{"compound": "Pbcn TiO2 (100) slab model (α-PbO2 prototype, 6 cation layers, no substrate)", "system": "H2O adsorbed on both surfaces at 3 per 27 Å² each, indexed to lattice parameters 4.5, 5.5 and 4.9 Å", "method": "r2SCAN+rVV10", "remark": "not checked against measurements", "surface stress component parallel to the 4.88 Å lattice vector (positive = tensile) [N/m]": -2.31, "surface stress σs perpendicular to the 4.88 Å cell vector (negative if compressive) [N/m]": -1.93, "unsigned shear surface stress along the cell's 4.88 Å side [N/m]": 0.00}